Calculated properties

At the r2SCAN+rVV10 level, the reaction OH(surface) + HBr(g) → Br(surface) + H2O(g) on hydroxylated monoclinic HfO2(001), with 7.6 bridging OH per nm², after replacing 3.8 OH per nm² by Br (lateral cell area of 1.05 nm²) (remark: not checked against measurements) shows an avg. reaction energy, zero to current coverage of -0.01 eV and an average reaction energy from 1.9 per nm² to this coverage of -0.01 eV.
According to RPBE//r2SCAN+rVV10, the reaction 1/2 F2(g) → F(surface) on F-covered Al(111) at a coverage of 4.8 F atoms/nm², starting from the clean surface (lateral cell area of 0.83 nm²) (remark: r2SCAN+rVV10 missed its lab check; a rebuilt layer, which a real surface needn't reach) has an avg. reaction energy, zero to current coverage of -4.06 eV and an average reaction energy from 3.6 per nm² to this coverage of -4.49 eV.
According to rev-vdW-DF2//r2SCAN+rVV10, the reaction OH(surface) + HCl(g) → Cl(surface) + H2O(g) on hydroxylated bixbyite In2O3 (111) slab, 3.4 bridging OH per nm², 2.3 OH per nm² replaced by Cl (lateral cell area of 1.78 nm²) (remark: not checked against measurements) has an avg. reaction energy, zero to current coverage of -0.82 eV and an average reaction energy from 1.1 per nm² to this coverage of -0.70 eV.
According to r2SCAN+rVV10, the reaction HBr(g) → Br(surface) + 1/2 H2(g) on Br/Ge(100), coverage 9.4 Br nm⁻², adsorbed on the clean p(2×2) buckled-dimer reconstruction (lateral cell area of 1.28 nm²) (remark: this method missed its lab check on metals; a rebuilt layer, which a real surface needn't reach) has an avg. reaction energy, zero to current coverage of -1.07 eV.
At the RPBE//r2SCAN+rVV10 level, the reaction H2O(g) → O(surface) + H2(g) on O-covered Cu(100) at a coverage of 11.8 O atoms/nm², starting from the clean surface (lateral cell area of 1.01 nm²) (remark: r2SCAN+rVV10 missed its lab check; a rebuilt layer, which a real surface needn't reach) shows an avg. reaction energy, zero to current coverage of 1.32 eV.
According to r2SCAN+rVV10, the reaction HF(g) → HF(surface, split or whole) on β-Si3N4(0001) slab functionalized with F (6.0 nm⁻²) and NH (6.0 nm⁻²), with HF subsequently adsorbed at 0.7 nm⁻² (lateral cell area of 1.50 nm²) (remark: not checked against measurements) has an avg. reaction energy, zero to current coverage of -0.39 eV.
According to RPA@PBEsol//r2SCAN+rVV10, the reaction HCl(g) → HCl(surface, split or whole) on initially clean GaN(10-10) with 3.0 adsorbed HCl molecules per nm² (lateral cell area of 0.99 nm²) (remark: not checked against measurements) has an avg. reaction energy, zero to current coverage of -3.02 eV.
According to HSE06//r2SCAN+rVV10, the reaction 1/2 Cl2(g) → Cl(surface) on initially bare InP(110), after adsorbing 2.7 Cl per nm² (1.47 nm² cell) (remark: r2SCAN+rVV10 missed its lab check on metals; a rebuilt layer, which a real surface needn't reach) has an avg. reaction energy, zero to current coverage of -1.63 eV and an average reaction energy from 1.4 per nm² to this coverage of -1.78 eV.
At the r2SCAN+rVV10 level, the reaction HBr(g) → HBr(surface, split or whole) on initially clean AlN(10-10) with 2.2 adsorbed HBr molecules per nm² (lateral cell area of 0.93 nm²) (remark: not checked against measurements) shows an avg. reaction energy, zero to current coverage of -3.72 eV and an average reaction energy from 1.1 per nm² to this coverage of -3.93 eV.
At the RPBE//r2SCAN+rVV10 level, the reaction Cl(g) → Cl(surface) on TiN(111), with a full layer of O in the places of the next N, after adsorbing 6.5 Cl per nm² (lateral cell area of 0.93 nm²) (remark: not checked against measurements; a rebuilt layer, which a real surface needn't reach) shows an avg. reaction energy, zero to current coverage of -2.68 eV.
According to RPBE//r2SCAN+rVV10, the reaction 1/2 F2(g) → F(surface) on molybdenum (110) surface with a half-monolayer (2×1) oxygen overlayer in threefold hollow sites, after adsorption of 14.3 fluorine atoms per square nanometer (lateral cell area of 1.12 nm²) (remark: r2SCAN+rVV10 missed its lab check; a rebuilt layer, which a real surface needn't reach) has an avg. reaction energy, zero to current coverage of -2.95 eV and an average reaction energy from 10.7 per nm² to this coverage of -2.74 eV.
At the r2SCAN+rVV10 level, the reaction OH(surface) + 1/2 F2(g) → F(surface) + 1/2 O2(g) + 1/2 H2(g) on rearranged form of amorphous SiO2 with OH, after replacing 4.1 OH per nm² by F (1.45 nm² cell) (remark: not checked against measurements; a rebuilt layer, which a real surface needn't reach; one patch of a glass that a learned potential made) shows an avg. reaction energy, zero to current coverage of -0.67 eV.
At the HSE06//r2SCAN+rVV10 level, the reaction OH(surface) + HBr(g) → Br(surface) + H2O(g) on hydroxylated wz-ZnO(0001) with a bridging OH density of 5.6 nm⁻², after 3.7 nm⁻² of the OH were replaced by Br (lateral cell area of 1.08 nm²) (remark: not checked against measurements; the polar slab has an unscreened field) shows an avg. reaction energy, zero to current coverage of -1.29 eV and an average reaction energy from 1.9 per nm² to this coverage of -1.18 eV.
According to r2SCAN+rVV10, the reaction HF(g) → F(surface) + 1/2 H2(g) on initially clean NiSi(010) (Pnma setting, b the shortest axis) after adsorption of 14.2 F/nm² (lateral cell area of 1.13 nm²) (remark: not checked against measurements; a rebuilt layer, which a real surface needn't reach; the starting surface has a lower form) has an avg. reaction energy, zero to current coverage of -1.43 eV.
At the rev-vdW-DF2//r2SCAN+rVV10 level, the reaction Cl(g) → Cl(surface) on GaAs(110) + 13.3 Cl/nm² (adsorbed on the bare surface) (lateral cell area of 1.35 nm²) (remark: r2SCAN+rVV10 missed its lab check on metals; a rebuilt layer, which a real surface needn't reach) shows an avg. reaction energy, zero to current coverage of -2.88 eV.
At the HSE06//r2SCAN+rVV10 level, the reaction OH(surface) + 1/2 Br2(g) → Br(surface) + 1/2 O2(g) + 1/2 H2(g) on restructured hydroxylated hexagonal La2O3(0001) carrying OH, following ligand exchange of 5.0 OH nm⁻² for Br (lateral cell area of 1.20 nm²) (remark: not checked against measurements; a rebuilt layer, which a real surface needn't reach) shows an avg. reaction energy, zero to current coverage of 1.19 eV.
At the HSE06//r2SCAN+rVV10 level, the reaction HBr(g) → HBr(surface, split or whole) on originally adsorbate-free amorphous InGaZnO4 following an uptake of 12.0 HBr per nm² (lateral cell area of 1.16 nm²) (remark: not checked against measurements; a rebuilt layer, which a real surface needn't reach; one patch of a glass that a learned potential made) shows an avg. reaction energy, zero to current coverage of -1.42 eV and an average reaction energy from 7.7 per nm² to this coverage of -1.08 eV.
According to rev-vdW-DF2//r2SCAN+rVV10, the reaction H(surface) + HBr(g) → Br(surface) + H2(g) on Si(111), with one H on each top Si atom, after replacing 2.6 H per nm² by Br (1.15 nm² cell) (remark: r2SCAN+rVV10 missed its lab check on metals) has an avg. reaction energy, zero to current coverage of -0.96 eV and an average reaction energy from 0.9 per nm² to this coverage of -0.95 eV.
According to RPBE//r2SCAN+rVV10, the reaction OH(surface) + 1/2 Cl2(g) → Cl(surface) + 1/2 O2(g) + 1/2 H2(g) on 4H-SiC(0001) with 1 ML of OH atop Si, after OH-to-Cl exchange at 1.0 sites per nm² (lateral cell area of 0.98 nm²) (remark: r2SCAN+rVV10 missed its lab check on metals; on the hexagonally stacked one of this polytype's two terraces; the starting surface has a lower form) has an avg. reaction energy, zero to current coverage of 1.94 eV.
At the r2SCAN+rVV10 level, the reaction HF(g) → F(surface) + 1/2 H2(g) on initially bare Si0.5Ge0.5(100), with buckled dimers (p(2×2)), after adsorbing 4.9 F per nm² (lateral cell area of 1.23 nm²) (remark: this method missed its lab check on metals; a rebuilt layer, which a real surface needn't reach; one random arrangement of the alloy) shows an avg. reaction energy, zero to current coverage of -1.68 eV.
At the RPBE//r2SCAN+rVV10 level, the reaction S(g) → S(surface) on initially bare Ir(111), after adsorbing 7.9 S per nm² (0.76 nm² cell) (remark: r2SCAN+rVV10 missed its lab check) shows an avg. reaction energy, zero to current coverage of -4.16 eV.
According to rev-vdW-DF2//r2SCAN+rVV10, the reaction HCl(g) → HCl(surface, split or whole) on hydroxylated rutile SnO2(110), with 4.7 terminal OH and 4.7 bridging OH per nm², after adsorbing 1.6 HCl per nm² (lateral cell area of 1.29 nm²) (remark: not checked against measurements; sensitive to the slab's thickness) has an avg. reaction energy, zero to current coverage of -1.07 eV and an average reaction energy from 0.8 per nm² to this coverage of -1.19 eV.
According to RPBE//r2SCAN+rVV10, the reaction I(g) → I(surface) on I-covered Ag(111) at a coverage of 10.4 I atoms/nm², starting from the clean surface (lateral cell area of 0.86 nm²) (remark: r2SCAN+rVV10 missed its lab check; a rebuilt layer, which a real surface needn't reach) has an avg. reaction energy, zero to current coverage of -1.59 eV.
According to r2SCAN+rVV10, the reaction 1/2 S2(g) → S(surface) on S-covered Ni(111) at a coverage of 14.4 S atoms/nm², starting from the clean surface (lateral cell area of 0.62 nm²) (remark: this method missed its lab check; a rebuilt layer, which a real surface needn't reach) has an avg. reaction energy, zero to current coverage of -2.00 eV and an average reaction energy from 9.6 per nm² to this coverage of -1.43 eV.
At the HSE06//r2SCAN+rVV10 level, the reaction O(surface) + 2 HF(g) → 2 F(surface) + H2O(g) on initially clean anatase TiO2(101) after substitution of 3.4 O atoms per nm², each by 2 F (lateral cell area of 1.16 nm²) (remark: not checked against measurements) shows an avg. reaction energy, zero to current coverage of -1.31 eV and an average reaction energy from 2.6 per nm² to this coverage of -1.28 eV.
At the RPBE//r2SCAN+rVV10 level, the reaction 1/2 H2(g) → H(surface) on H-covered Ru(0001) at a coverage of 1.3 H atoms/nm², starting from the clean surface (lateral cell area of 0.76 nm²) (remark: r2SCAN+rVV10 missed its lab check) shows an avg. reaction energy, zero to current coverage of -0.44 eV.
According to HSE06//r2SCAN+rVV10, the reaction F(g) → F(surface) on initially bare diamond(100), with symmetric dimers (2×1), after adsorbing 7.9 F per nm² (1.01 nm² cell) (remark: r2SCAN+rVV10 missed its lab check on metals; r2SCAN+rVV10's magnetism here may be an artefact) has an avg. reaction energy, zero to current coverage of -4.69 eV.